rev-vdW-DF2 run on loss of one I atom from adsorbed SiCl2I2 to the surface, forming SiCl2I* and I*, on Si-terminated Mo3Si(110) (remark: the barrier may be too low, as DFT didn't follow the whole path; the saddle is mainly another motion than the bond's breaking) finished: length of the breaking Si-I bond in the transition state = 3.62 angstrom, imaginary frequency of the transition state (magnitude, rigid slab) = 21 cm^-1, net QTAIM charge on the adsorbate in the transition state = -0.70 e, ZPE(TS) − ZPE(reactant state) = 0.00 eV
rev-vdW-DF2 run on the reaction SiF2I* → SiF2* + I* on Ni/Si-terminated NiSi(111) finished: length of the breaking Si-I bond in the transition state = 3.13 angstrom, imaginary frequency of the transition state (magnitude, rigid slab) = 26 cm^-1, net QTAIM charge on the adsorbate in the transition state = -0.22 e, ZPE(TS) − ZPE(reactant state) = -0.01 eV
rev-vdW-DF2 run on iodine loss from adsorbed SiBrI (SiBrI* → SiBr* + I*) on the Si/Ti-terminated C54-TiSi2(131) slab with bulk axes a < b < c (remark: a lower path, on which other bonds change too, may exist; the barrier may be far too high, as the path may not begin at the reactant's lowest pose; the path may not begin at the reactant's pose) finished: length of the breaking Si-I bond in the transition state = 3.26 angstrom, imaginary frequency of the transition state (magnitude, rigid slab) = 78 cm^-1, net QTAIM charge on the adsorbate in the transition state = -0.78 e, ZPE(TS) − ZPE(reactant state) = -0.02 eV